Computed values

| Formula | Space group | System | Method | Remark | Result |
|---|---|---|---|---|---|
| ordered AlSb₀.₇₅As₀.₂₅ | P-43m | Cr substituting for Al (Cr_Al), alloy with an ordered atomic arrangement | r²SCAN+rVV10 | - | unpaired electron count at charge +1 2; unpaired electron count at charge 0 3; unpaired electron count at charge -1 4; local magnetic moment on the Cr atom in charge state +1, within its PAW sphere 2.98 μB; local magnetic moment on the Cr atom in charge state 0, within its PAW sphere 3.15 μB; local magnetic moment on the Cr atom in charge state -1, within its PAW sphere 3.39 μB |
| stibnite antimony sulfide | Pnma | Pd substituting for Sb (Pd_Sb), Wyckoff position 4c, coordinated by 5 S at an average distance of 2.70 Å | r²SCAN+rVV10 | the spin is unsure | unpaired electron count at charge +1 0.0; unpaired electron count at charge 0 1; unpaired electron count at charge -1 0.0; unpaired electron count at charge -3 0.0; local magnetic moment on the Pd atom in charge state 0, within its PAW sphere 0.35 μB |